| Compound | System | Method | Remark | Fermi contact hyperfine parameter a of ¹¹⁵In [MHz] | Anisotropic ¹¹⁵In hyperfine interaction constant b (A∥ = a + 2b) [MHz] |
|---|---|---|---|---|---|
| cubic In₂O₃ | pair made of interstitial fluorine and a zinc-on-indium substitution (Fᵢ–Zn_In), charge -1, spin 1/2, on the In site with 6 O at a mean 2.18 Å, about C1 symmetry, nucleus: In with 6 O at 2.11 to 2.24 Å, 3.53 Å from the atom with the most spin | HSE06 | the isotropic part lacks core polarization | -16.9 | 0.39 |
| InP | indium antisite on the phosphorus site (In_P), charge -1, spin 1/2, about Cs symmetry, nucleus: In with 4 P at 2.55 to 2.56 Å, 6.51 Å from the atom with the most spin, mean of 2 alike | r2SCAN on HSE06 geometries | the isotropic part lacks core polarization; in a test radical the isotropic part was over 25% off the all-electron value | 72.9 | 7.02 |